Computed values

compound & symmetry & system & functional & remark & result \\
\hline
Pb$_{2}$Zr$_{3}$O$_{8}$ & C2/m, No. 12 & +1.5% biaxial strain in the (010) plane & GGA-PBEsol & - & energy relative to the unstrained structure 2.700 meV/atom; average of the two in-plane principal stresses (tension taken as positive) 1.877 GPa \\
cubic Si$_{3}$N$_{4}$ & - & -0.8% uniaxial strain along [110] & GGA-PBEsol & - & energy relative to the unstrained structure 1.091 meV/atom; uniaxial stress σ (positive in tension) -5.114 GPa \\
TlCu$_{2}$InCl$_{6}$ & R-3, No. 148 & -0.75% uniaxial strain along [11-20] & GGA-PBEsol & - & energy relative to the unstrained structure 0.074 meV/atom; uniaxial stress σ (positive in tension) -0.103 GPa \\
Sr$_{2}$Cu$_{3}$O$_{5}$ & Cmmm, No. 65 & -1% biaxial strain in the (010) plane & MACE-MPA-0 (machine-learned potential) & - & energy relative to the unstrained structure 1.379 meV/atom; average of the two in-plane principal stresses (tension taken as positive) -1.655 GPa \\
Cd$_{2}$Hg$_{2}$ZnSe$_{5}$ & I-4m2, No. 119 & +2% uniaxial strain along [001], other dimensions held & N12 & - & energy relative to the unstrained structure 1.735 meV/atom; uniaxial stress σ (positive in tension) 1.250 GPa \\
HfTe$_{5}$ & Cmcm, No. 63 & -4.5% uniaxial strain along [100], other dimensions held & r2SCAN+D3(BJ) & doubtful & energy relative to the unstrained structure 18.85 meV/atom \\
Mg$_{2}$CdS$_{2}$Te & Cmc2$_{1}$, No. 36 & +1.5% biaxial strain in the (001) plane & r²SCAN & - & energy relative to the unstrained structure 2.999 meV/atom; average of the two in-plane principal stresses (tension taken as positive) 1.253 GPa \\
PdIn$_{2}$Br$_{4}$Cl$_{2}$ & I4/mmm, No. 139 & -1% uniaxial strain along [001] & r²SCAN & - & energy relative to the unstrained structure 0.173 meV/atom; uniaxial stress σ (positive in tension) -0.140 GPa \\
Cs$_{2}$SiF$_{6}$ & Fm-3m, No. 225 & -1% biaxial strain in the (111) plane & GGA-PBEsol & - & energy relative to the unstrained structure 0.361 meV/atom; average of the two in-plane principal stresses (tension taken as positive) -0.289 GPa \\
NiIrCu$_{6}$ & P4/mmm, No. 123 & -1% biaxial strain in the (001) plane & PET-OMat-S (machine-learned potential) & - & energy relative to the unstrained structure 0.789 meV/atom; average of the two in-plane principal stresses (tension taken as positive) -1.128 GPa \\
GeSnSTe & R3m, No. 160 & +3.6% shear strain between [11-20] and [0001] & GGA-PBEsol & - & energy relative to the unstrained structure 3.867 meV/atom; stress in shear 1.395 GPa \\
Sr3Ga2Cu2O5Se2 & I4/mmm & +0.5% uniaxial strain along [100] & SevenNet-l3i5 (machine-learned potential) & - & energy relative to the unstrained structure 0.092 meV/atom; uniaxial stress σ (positive in tension) 0.381 GPa \\
Be$_{2}$Zn$_{3}$S$_{5}$ & R3m, No. 160 & +1.2% uniaxial strain along [0001] & PET-OMAD-S+D3(BJ) (machine-learned potential) & - & energy relative to the unstrained structure 1.107 meV/atom; uniaxial stress σ (positive in tension) 1.765 GPa \\
Ga$_{4}$AlBAs$_{6}$ & P3m1, No. 156 & +1% biaxial strain in the (11-20) plane & GFN1-xTB (tight binding) & - & energy relative to the unstrained structure 1.671 meV/atom; average of the two in-plane principal stresses (tension taken as positive) 1.207 GPa \\
Ag7Zr6F31 & R-3 & +0.5% uniaxial strain along [11-20] & PET-OMat-S (machine-learned potential) & - & energy relative to the unstrained structure 0.074 meV/atom; uniaxial stress σ (positive in tension) 0.365 GPa \\
Co$_{7}$Pt & Fm-3m, No. 225 & +2% biaxial strain in the (001) plane & GGA-PBEsol & doubtful & energy relative to the unstrained structure 7.757 meV/atom \\
Cd$_{6}$S$_{2}$SeTe$_{3}$ & Cm, No. 8 & +2% biaxial strain in the (001) plane & PET-OMAD-S+D3(BJ) (machine-learned potential) & - & energy relative to the unstrained structure 3.765 meV/atom; average of the two in-plane principal stresses (tension taken as positive) 1.038 GPa \\
Fe$_{2}$Mn$_{3}$Pt & P-3m1, No. 164 & -1.2% biaxial strain in the (0001) plane & PET-OMat-S (machine-learned potential) & - & energy relative to the unstrained structure 4.261 meV/atom; average of the two in-plane principal stresses (tension taken as positive) -4.947 GPa \\
LaZrPd$_{6}$ & P4/mmm, No. 123 & +1.5% uniaxial strain along [100] & MACE-MPA-0 (machine-learned potential) & - & energy relative to the unstrained structure 1.969 meV/atom; uniaxial stress σ (positive in tension) 2.389 GPa \\
LiMoPO & Pmma, No. 51 & -2.4% biaxial strain in the (100) plane & GGA-PBEsol & - & energy relative to the unstrained structure 10.15 meV/atom; average of the two in-plane principal stresses (tension taken as positive) -4.888 GPa \\
C$_{3}$Si & Pmma, No. 51 & +3% biaxial strain in the (001) plane & r2SCAN-L & - & energy relative to the unstrained structure 25.35 meV/atom; average of the two in-plane principal stresses (tension taken as positive) 16.27 GPa \\
BaLaPd$_{2}$P$_{2}$ & P-3m1, No. 164 & -1.2% biaxial strain in the (0001) plane & SevenNet-l3i5 (machine-learned potential) & - & energy relative to the unstrained structure 2.979 meV/atom; average of the two in-plane principal stresses (tension taken as positive) -1.771 GPa \\
Sc$_{2}$GeO$_{5}$ & C2/c, No. 15 & +2% uniaxial strain along [010], other dimensions held & SG4 & - & energy relative to the unstrained structure 3.411 meV/atom; uniaxial stress σ (positive in tension) 4.662 GPa \\
Cd$_{4}$Zn$_{2}$S$_{3}$Te$_{3}$ & Cm, No. 8 & +1% biaxial strain in the (001) plane & GGA-PBEsol & - & energy relative to the unstrained structure 1.461 meV/atom; average of the two in-plane principal stresses (tension taken as positive) 0.955 GPa \\
La$_{4}$IrRh$_{3}$Au$_{2}$ & Cm, No. 8 & +2.25% uniaxial strain along [100], other dimensions held & SevenNet-0 (machine-learned potential) & - & energy relative to the unstrained structure 3.437 meV/atom; uniaxial stress σ (positive in tension) 2.007 GPa \\
Ta2W3Mo2 & R-3m & -1% biaxial strain in the (0001) plane & EAM (force field) & - & energy relative to the unstrained structure 4.663 meV/atom; average of the two in-plane principal stresses (tension taken as positive) -4.596 GPa \\
La$_{2}$PbI$_{2}$ & R-3m, No. 166 & +1% biaxial strain in the (001) plane, other dimensions held & PET-OMat-S+D3(BJ) (machine-learned potential) & - & energy relative to the unstrained structure 1.236 meV/atom; average of the two in-plane principal stresses (tension taken as positive) 0.490 GPa \\
wurtzite AlP & P6$_{3}$mc, No. 186 & -2.25% biaxial strain in the (0001) plane & CHGNet 0.3.0 (machine-learned potential) & - & energy relative to the unstrained structure 3.577 meV/atom; average of the two in-plane principal stresses (tension taken as positive) -1.439 GPa \\
tellurite (TeO$_{2}$) & - & +1.6% uniaxial strain along [001], other dimensions held & rev-vdW-DF2 & - & energy relative to the unstrained structure 0.306 meV/atom; uniaxial stress σ (positive in tension) 0.729 GPa \\
HfRhP & Pnma, No. 62 & +3% biaxial strain in the (001) plane & SevenNet-0 (machine-learned potential) & - & energy relative to the unstrained structure 11.25 meV/atom; average of the two in-plane principal stresses (tension taken as positive) 4.159 GPa \\
Cs$_{2}$InSb & P2$_{1}$/m, No. 11 & -1% uniaxial strain along [010] & PET-OMAD-S (machine-learned potential) & - & energy relative to the unstrained structure 0.343 meV/atom; uniaxial stress σ (positive in tension) -0.237 GPa \\
YAlGeO$_{5}$ & Pbam, No. 55 & +1.12% shear strain between [100] and [001] & MACE-MPA-0 (machine-learned potential) & - & energy relative to the unstrained structure 0.435 meV/atom; stress in shear 1.131 GPa \\